DFT results

[HSE06+D3] Sn2ZnO3 [Pmmn, No. 59], two-dimensional (2D) nanosheet, 1 monolayer: valence band maximum below the vacuum level = 5.84 eV
[PBEsol+D3(BJ)] CaZnAs [C2/m, No. 12], (110) slab, slab thickness = 11.6 Å (remark: doubtful: it includes the strain energy of another functional's geometry): surface energy = 1.38 J m⁻²
[MS0] Ba5Sb3 [P6_3/mcm, No. 193], neutral antimony vacancy defect, simulation box of 32 atoms: mean density of states in a window of roughly ±0.4 eV centred on E_F = 0.476 states/eV per atom
[r2SCAN meta-GGA] NiAs-type AlP [P6_3/mmc, No. 194], tin-for-phosphorus substitution, on 1 of 18 sublattice sites: a-axis lattice constant = 3.610 Å, cell parameter along the c axis = 5.798 Å, average bond length at the dopant site (6 nearest neighbors) = 2.756 Å, relative change in mean atomic volume = 2.673 %
[r2SCAN meta-GGA] Pd5Ag4Zn [P4/mmm], (110) surface, 6.0 Å film: work function = 4.79 eV
[r²SCAN+D4] SrTe2 [I4/mcm, No. 140], neutral tellurium vacancy defect, in the tellurium-rich limit, using a cell of 48 atoms: defect formation enthalpy ΔH_f = 1.06 eV
[r²SCAN+D3(BJ)] Y6RuI10 [P-1, No. 2], neutral argon at an interstitial site, 34-atom host supercell, chemical potentials taken from the elemental phases: defect formation enthalpy ΔH_f = 1.07 eV
[HSE06 hybrid DFT] Hf5ZrC3N3 [P3m1], neutral C-on-N antisite (site 2 of 3), 36-atom cell: mean density of states in a window of roughly ±0.4 eV centred on E_F = 0.176 states/eV per atom